First-principles data

dissociation of adsorbed SiH2Cl2 into SiHCl2* and H* on the Ni/Si-terminated (111) surface of NiSi at a Cp precoverage of 1.9 nm⁻², periodic surface cell of 1.54 square nanometres by r²SCAN+rVV10//rev-vdW-DF2 (remark: the same calculation in rev-vdW-DF2 missed its lab check on clean surfaces' barriers; an adsorbed state may be short-lived; getting through the layer probably has a higher barrier; no saddle, as the path falls straight to the products; the top lies below the separated reactants or products) -> activation energy along the proposed path, from the adsorbed reactant -0.09 eV
wurtzite gallium nitride in P6_3mc, (Fe_Ga + In_Ga) complex, charge 0, spin 5/2, about Cs symmetry, nucleus: Ga with 4 N at 1.93 to 1.96 Å, 3.22 Å from the atom with the most spin, mean of 2 alike by DD-PBE0 on HSE06 geometries (remark: the isotropic part lacks core polarization) -> isotropic hyperfine parameter a(⁶⁹Ga) 5.86 MHz, axial hyperfine coupling constant b of ⁶⁹Ga (with A∥ = a + 2b) 1.23 MHz
Ga-Zn-O in the amorphous phase (Ga:Zn at. ratio 2:1), O atom (neighbours Ga at 1.90 Å (which has 4 O), Ga at 1.90 Å (4 O), Ga at 2.01 Å (5 O), Zn at 2.22 Å (5 O); 2.72 Å from the defect) at an O vacancy (charge +2; the missing O was bonded to 2 Ga and 1 Zn; nearest metals Zn at 2.4 Å, Ga at 2.5 Å, Ga at 2.8 Å, Ga at 2.9 Å and Zn at 3.3 Å) by r²SCAN ΔSCF (remark: not checked against measurements; a learned potential made the glass; without the cell's charged background, about 0.2 eV higher per unit of positive charge) -> EB(O 1s) − ⟨EB(O 1s, defect-free film)⟩ 0.59 eV
Ga-Zn-O in the amorphous phase (Ga:Zn at. ratio 5:1), Ga atom (bonded to 4 O; 3.33 Å from the defect) at an O vacancy (charge +2; the missing O was bonded to 3 Ga; nearest metals Ga at 2.0 Å, Ga at 2.1 Å, Ga at 2.7 Å, Ga at 2.9 Å and Ga at 3.3 Å) by r²SCAN (remark: such values missed their lab check; a learned potential made the glass; includes a lasting rearrangement of the glass) -> gallium-71 quadrupolar coupling C_Q 16.8 MHz, EFG asymmetry parameter η 0.55
CH3Cl_ads → CH3_ads + Cl_ads on aluminum-terminated NiAl(100) by optB88-vdW//rev-vdW-DF2 (remark: not checked against measurements) -> reaction energy for separately adsorbed reactants and products -2.73 eV
individual Ge atom on the (110) surface of Cu by RPBE (remark: not checked against measurements) -> E_ads (vs. isolated atom, negative = bound) -3.877 eV
gaseous WCl5(NEt2), name: pentachloro(diethylamido)tungsten by binary-encounter-Bethe (BEB) theory on Hartree-Fock orbitals with an ωB97M-V threshold (remark: not checked against measurements) -> electron-impact total ionization cross section (TICS) at 70 eV 30.7 Å², electron-impact total ionization cross section (TICS) at 100 eV 30.0 Å², electron-impact total ionization cross section (TICS) at 200 eV 23.7 Å², electron-impact total ionization cross section (TICS) at 500 eV 13.8 Å², electron-impact total ionization cross section (TICS) at 1000 eV 8.37 Å²
sapphire (aluminum oxide), (Hf_Al + H_i) complex, charge -1, spin 1/2, about C1 symmetry, nucleus: Al with 6 O at 1.84 to 2.00 Å, 3.45 Å from the atom with the most spin by HSE06 (remark: the isotropic part lacks core polarization) -> isotropic hyperfine parameter a for ²⁷Al 13.5 MHz, ²⁷Al dipolar hyperfine coupling b (A∥ = a_iso + 2b) 0.69 MHz
wurtzite-type Al0.67Sc0.33N(0001) capacitor with Ti-terminated TiN(111) electrodes at zero bias, 8 cation planes thick, ordered alloy with zigzag chains of the rarer cation, rock-salt TiN strained to fit the film, single domain, with Y in place of all the outermost cations at its top interface, polarized toward the top interface, planes counted from the interface that the polarization points away from by r²SCAN+rVV10 (remark: not checked against measurements; the electrode is strained by up to 5.6%; an interface reacted) -> N(EF) in cation plane 1 0.060 per eV per cation, N(EF) in cation plane 2 0.0076 per eV per cation, N(EF) in cation plane 3 0.00083 per eV per cation, N(EF) in cation plane 4 0.00018 per eV per cation, N(EF) in cation plane 5 0.00066 per eV per cation, N(EF) in cation plane 6 0.0060 per eV per cation
gas-phase ligand exchange between Co(CH2CHCH2)(CO)3 and BCl3 to form CoCl(CO)3 and BCl2CH2CHCH2 by transition-state theory with Eckart tunneling on ωB97M-V//ωB97X-D3(BJ) (ωB97X-V for some structures) (remark: not checked against measurements; part of the path wasn't followed, so the barrier may be higher; needs a change of spin, so may be far slower) -> common logarithm of the limiting high-pressure second-order rate constant in cm³/(molecule·s) at 100 °C via the singlet pathway -24.8, common logarithm of the limiting high-pressure second-order rate constant in cm³/(molecule·s) at 200 °C via the singlet pathway -22.8, common logarithm of the limiting high-pressure second-order rate constant in cm³/(molecule·s) at 300 °C via the singlet pathway -21.5, common logarithm of the limiting high-pressure second-order rate constant in cm³/(molecule·s) at 400 °C via the singlet pathway -20.5
dissociation step cyclo[CH2CHCHCHCHCH]_ads → C6H6_ads + H_ads on the Pt(111) slab by RPBE//rev-vdW-DF2 (remark: not checked against measurements) -> reaction energy for separately adsorbed reactants and products -0.22 eV
cubic gallium phosphide, (Te_P + V_Ga) complex, S = 3/2 center, net charge +1, symmetry ~C3v by PBEsol on HSE06 geometries (remark: such values missed their lab check; the ground state is unsure; not a gapped ground state in this method; not corrected for spin contamination) -> electron spin dipole-dipole part of the fine-structure parameter D 230 MHz, magnitude of the zero-field splitting parameter E (spin-spin contribution only) 0.00 MHz
rock-salt magnesium oxide, V_O-mediated N_O diffusion, path: the lowest for long-range travel, charge -1 by r²SCAN (remark: not checked against measurements) -> activation energy for migration 5.23 eV
SiH2-Si + ClO⁻ reaction (aqueous Si-Si oxidation, Si(100) modeled as an edge of the H-terminated Si10 cage), extra explicit H2O: 3, etchant: 1 mol/L, reaction type: multistep oxidation by ωB97M-V/SMD//B3LYP-D4 (remark: this method missed its lab check; only the oxidant's O transfer was searched, and its Cl transfer may be much faster) -> gas-phase ΔEel part of the activation Gibbs energy at 25 °C -79.2 kJ/mol, continuum solvation term of the activation Gibbs energy ΔG‡ at 25 °C 75.5 kJ/mol, ZPE correction to the activation free energy at 25 °C 7.9 kJ/mol, thermal enthalpy component of the free energy barrier at 25 °C -0.1 kJ/mol, entropy term (-TΔS) of the free energy barrier at 25 °C 57.0 kJ/mol
[Fe(C6H4O2)3]³⁻ anion in water, octahedral, sextet, ligand bound by 6 phenolic O; ligand, in any protonation state: catecholate by B3LYP-D4/C-PCM with no outer waters -> highest harmonic frequency 3182 cm^-1
alpha-quartz SiO2 in P3221, Zr on Si's site next to interstitial H, in its lowest form at each charge by r²SCAN (remark: not checked against measurements) -> charge-state +1 relaxation volume, Fermi level pinned to the valence band edge 17.7 Å3, relaxation volume in charge state +1 with the Fermi level at the conduction band minimum 32.7 Å3, biaxial strain coefficient of the formation energy ((001) plane, tensile strain positive) in charge state +1, Fermi energy at the valence-band maximum -69 meV/%, dE_f/dε for uniaxial stress ∥ [100] (ε > 0 in tension, q = +1, EF = E_VBM, min. over orientations) -77 meV/%, maximum strain derivative of the defect formation energy over orientations, uniaxial tension along [100], charge state +1, Fermi level at the VBM 31 meV/%
diamond cubic silicon in Fd-3m, (Ga_Si + Ni_i) complex, charge 0, spin 1/2, about Cs symmetry, nucleus: Si with 1 Ni at 2.31 Å and 4 Si at 2.35 to 2.46 Å, 2.31 Å from the atom with the most spin by HSE06 (remark: the isotropic part lacks core polarization) -> ²⁹Si principal hyperfine coupling constant (smallest in magnitude) -1.59 MHz, intermediate-magnitude principal value of the ²⁹Si hyperfine tensor -1.90 MHz, largest-magnitude principal component of A(²⁹Si) -33.8 MHz
beta-Si3N4 in P63/m, C on N's site next to Mg on Si's site, in its lowest form at each charge by HSE06 (remark: the pair may not be bound; the supercell may bias an open shell's anisotropy; not checked against measurements) -> formation enthalpy change ΔHf of the defect (q = -2, EF = E_VBM) at -1.5% hydrostatic volumetric strain 324 meV, formation enthalpy change ΔHf of the defect (q = -2, EF = E_VBM) at +1.5% hydrostatic volumetric strain -325 meV, change in defect formation energy at -2% biaxial strain in the (001) plane for charge state -2, with the Fermi level at the VBM 490 meV, change in defect formation energy at +2% biaxial strain in the (001) plane for charge state -2, with the Fermi level at the VBM -555 meV, E_form(ε = -1%) − E_form(ε = 0), uniaxial σ ∥ [100], q = -2, EF = EV, lowest-energy orientation 27 meV, E_form(ε = +1%) − E_form(ε = 0), uniaxial σ ∥ [100], q = -2, EF = EV, lowest-energy orientation -122 meV
substitutional Ir replacing one Si atom at a depth of 0.3 Å beneath the Si-terminated C49-TiSi2(021) surface, a < c < b setting by RPBE on rescaled rev-vdW-DF2 geometries (remark: the same calculation in rev-vdW-DF2 missed its lab check on pure metals; the real surface would probably be partly covered by its own adatoms) -> substitution energy of Ir for Si relative to bulk Ir and bulk Si 0.00 eV, segregation energy ΔE_seg referenced to a like site 5.1 Å beneath the surface (negative values favour this site) -0.08 eV
HfZrO4 (HZO) in Pc, (Sr_Hf + Ta_Hf) complex, polar orthorhombic phase, Hf and Zr in alternate (001) planes, charge 0, spin 1/2, about C1 symmetry, nucleus: O with 2 Hf at 2.03 to 2.14 Å and 1 Zr at 2.16 Å, 4.56 Å from the atom with the most spin by PBEsol on HSE06 geometries (remark: this charge is never the stable one) -> ¹⁷O A_iso -2.49 MHz, uniaxial hyperfine constant b of the oxygen-17 nucleus (A∥ = a + 2b) -5.81 MHz, ¹⁷O quadrupole coupling constant 1.11 MHz, integrated spin magnetization in the atom's Voronoi volume 0.037 electrons
aqueous-phase conversion of [Ga(H2O)6]³⁺ to [Ga(C4H13N3)(H2O)3]³⁺ by uptake of neutral C4H13N3 and loss of 3 H2O, ligand, in any protonation state: diethylenetriamine by LC-ωPBE-D3(BJ)/SMD//B3LYP-D4 with no outer waters (remark: the same calculation in ωB97M-V/SMD missed its lab check; the method's mean absolute error on like measurements is 10.4 log units) -> lg K for complex formation at 25 °C 31.7
ZrCl4 adsorbed on AlN(0001), F-terminated at θ = 3/4 with respect to top Al, associative (non-dissociative) adsorption at 1.00 nm⁻² by HSE06-D3//r²SCAN+rVV10 (remark: not checked against measurements; the slab has an unscreened polarization field; a bond of the surface opens) -> adsorbate binding energy Eb (more negative = stronger binding) -3.65 eV
monoclinic HfO2 in P21/c, F on O's site next to Y on Hf's site, charge +1, spin 1/2, on the O site with 3 Hf at a mean 2.08 Å, about C1 symmetry, nucleus: O with 3 Hf at 2.04 to 2.16 Å, 2.83 Å from the atom with the most spin by r²SCAN on HSE06 geometries (remark: in a test radical the isotropic part was over 25% off the all-electron value) -> ¹⁷O A_iso -8.92 MHz, uniaxial hyperfine constant b of the oxygen-17 nucleus (A∥ = a + 2b) -8.92 MHz
CH3* → CH2* + H* on CH3-precovered Rh(211) (7.5 CH3/nm²), periodic surface cell of 1.07 square nanometres by harmonic transition-state theory on RPBE//rev-vdW-DF2 (remark: the layer rearranges into a higher form than its reference, and a lower one may exist) -> log10(k1/s⁻¹), forward step, T = 200 °C 10.1, log10(k1/s⁻¹), forward step, T = 300 °C 10.6, log10(k1/s⁻¹), forward step, T = 400 °C 11.0
cubic scandia in Ia-3, vanadium substitutional on Sc, Wyckoff position 24d, coordinated by 6 O at an average distance of 2.12 Å by HSE06 -> V–O nearest-neighbour bond length for charge +2 1.82 Å, off-centre displacement of the V atom at charge +2 0.02 Å, V–O nearest-neighbour bond length for charge +1 1.89 Å, off-centre displacement of the V atom at charge +1 0.02 Å, V–O nearest-neighbour bond length for charge 0 2.01 Å, off-centre displacement of the V atom at charge 0 0.02 Å
ScCp2Cl adsorbed on Al/Sc-terminated Al3Sc(111) precovered with 6.9 Cl per nm², periodic surface cell of 2.03 square nanometres by optB88-vdW//rev-vdW-DF2 (remark: the same calculation in rev-vdW-DF2 missed its lab check on clean surfaces; an adsorbed state may be short-lived) -> adsorption energy ΔE_ads (exothermic negative) -1.35 eV, coverage-induced change in adsorption energy from the clean surface (positive if weaker) 0.16 eV
4H-SiC in P63mc, P on Si's site next to Sc on Si's site, 4H polytype, charge +1, spin 1/2, on the quasi-cubic site of Si and the quasi-cubic site of Si, about C1 symmetry, nucleus: Si with 4 C at 1.86 to 1.88 Å, 1.86 Å from the atom with the most spin by HSE06 (remark: the isotropic part lacks core polarization) -> ²⁹Si principal hyperfine coupling constant (smallest in magnitude) 26.8 MHz, intermediate-magnitude principal value of the ²⁹Si hyperfine tensor 29.1 MHz, largest-magnitude principal component of A(²⁹Si) 30.6 MHz
the reaction CF3C(O)CC(CF)O* → CC(O)CC(CF3)O* + F* on Al/Cu-terminated θ-CuAl2(101) by optB88-vdW//rev-vdW-DF2 (remark: the same calculation in rev-vdW-DF2 missed its lab check) -> intrinsic activation energy of the surface step, from the adsorbed reactant 0.27 eV
Ge (germanium) in Fd-3m, periodically ordered alloy containing 1 Ga_Ge per 16 Ge lattice sites, neutral Ge15Ga supercell, space group R3m, uniaxial tension along [111], all other stress components relaxed by r²SCAN -> transverse strain ε⊥ orthogonal to [1-10] and the load under an applied tensile strain of 15% -1.7 %, transverse strain ε⊥ orthogonal to [1-10] and the load under an applied tensile strain of 17.5% -1.8 %, transverse strain ε⊥ orthogonal to [1-10] and the load under an applied tensile strain of 18.6% -1.9 %, transverse strain ε⊥ orthogonal to [1-10] and the load under an applied tensile strain of 20% -2.0 %, transverse strain ε⊥ orthogonal to [1-10] and the load under an applied tensile strain of 22.5% -2.3 %
scission of surface-bound Hf(HBr)NBr3 into surface-bound HfNBr3 and HBr on the Hf/N termination of HfN(100) by optB88-vdW//rev-vdW-DF2 (remark: the same calculation in rev-vdW-DF2 missed its lab check; freeing the products takes more than this barrier; only an estimate, as no saddle converged; a reactant or product has no intact minimum) -> intrinsic activation energy of the surface step, from the adsorbed reactant 0.22 eV
amorphous 3:2:1 indium-gallium-zinc oxide, O atom (neighbours Ga at 1.82 Å (which has 4 O), Zn at 1.97 Å (5 O), In at 2.13 Å (6 O)), defect-free, melt-quenched sample 2, broadened by 1 eV, energy scale aligned to the experimental peak of ZnO by LAK with a full core hole on r²SCAN geometries (remark: such values missed their lab check; a learned potential made the glass) -> O K-edge absorption threshold (taken at a cross-section of 0.25 Mb) 532.06 eV, centre of gravity of the oxygen K-edge X-ray absorption spectrum over 528–548 eV 538.29 eV, location of the 1st of 2 maxima in the O K-edge absorption cross-section 534.7 eV, O K-edge absorption peak energy (2nd of 2 peaks) 538.0 eV
Si dangling bond back-bonded to two O atoms and one Si atom near the SiO2/Si0.75Ge0.25(110) interface (Si0.75Ge0.25 strained to Si), 1.4 Å into the amorphous SiO2 from interface 1, total charge 0, reaction: Si• + H2 → Si-H + H by LC-ωPBE (remark: one path at one site in one model; the same calculation in HSE06 missed its lab check) -> reaction energy at infinite separation of reactants and products 0.62 eV